Calculated properties

At the r²SCAN level, KBa2Al2F11 in No. 139 shows a ΔE_f of -3.94 eV/atom.
At the r²SCAN level, Nb2MoRu5B2 in P4/mbm shows a Nb 4d projected DOS at the Fermi level (states/eV per Nb atom) of 0.39, a Mo 4d projected DOS at the Fermi level (states/eV per Mo atom) of 0.73, a Ru 4d projected DOS at the Fermi level (states/eV per Ru atom) of 0.22 and a B 2p projected DOS at the Fermi level (states/eV per B atom) of 0.030.
At the r²SCAN level, NiRh2Cu6 in P-1 shows a NN Cu–Cu separation of 2.48 Å, a nearest-neighbour Ni–Cu distance of 2.54 Å and a NN Rh–Rh separation of 2.55 Å.
At the r2SCAN+rVV10 level, TiBi4 in P4/mcc shows a L* value of 81, a redness (a*) of 1, a yellowness (b*) of 0.00 and a chroma (C*_ab) of 1.
According to r²SCAN, RhIrZn4Ge2 in No. 187 has a mean atomic volume of 15.3 A^3/atom.
At the r²SCAN level, strontium zinc oxide in No. 62 shows an electron effective mass along [010] of 0.31 m₀, an electron effective mass along the a axis of 0.36 m₀ and an electron effective mass along the c axis of 0.39 m₀.
According to r²SCAN, La6In2Al in No. 189 has a B_0 of 40 GPa.
At the r2SCAN+rVV10 level, C9H8O4 in P-1 shows an electron effective mass m_n* (density of states) of 8.1 m₀, an effective DOS N_c (T = 300 K) of 5.8e+20 per cm³, an energy separation between the two lowest conduction bands of 0.00 eV, a m_h* of 15 m₀, a m_h* (DOS) of 15 m₀ and a 300 K effective density of valence-band states N_V of 1.4e+21 per cm³.